Formula; Space group; System; Functional; Remark; Result
Al2GaSiSr; P-3m1; +1% uniaxial strain along [1-100]; r2SCAN+SOC; -; density of states within about 0.2 eV of the Fermi level 0.300 states/eV per atom
MoS6TaV2; R3; -; LDA; -; "density of states within about 0.2 eV of the Fermi level 0.665 states/eV per atom; largest spin moment on one atom 0.001 μB"
CCrNTa; Pmm2; at 4 GPa; r2SCAN; doubtful; "density of states within about 0.2 eV of the Fermi level 0.161 states/eV per atom; mean Fermi velocity 3.051 10⁵ m/s"
Nb4IrCu3; P4/mmm; on the lattice of Zr4IrCu3; LDA; -; density of states within about 0.2 eV of the Fermi level 1.152 states/eV per atom
IrPdNi2Si2Ge2; Pm; +1.5% biaxial strain in the (001) plane, other dimensions held; LDA; -; density of states within about 0.2 eV of the Fermi level 0.315 states/eV per atom
Ga2La; P6/mmm; on the lattice of SrGa2; revPBE; -; "density of states within about 0.2 eV of the Fermi level 0.575 states/eV per atom; mean Fermi velocity 4.780 10⁵ m/s"
N2SnTi; R-3m; at 15 GPa; PBEsol; doubtful; density of states within about 0.2 eV of the Fermi level 0.172 states/eV per atom
face-centered cubic Cu; -; +0.8% uniaxial strain along [111]; PBEsol; -; "density of states within about 0.2 eV of the Fermi level 0.299 states/eV per atom; mean Fermi velocity 10.86 10⁵ m/s; energy relative to the unstrained cell 0.112 meV/atom"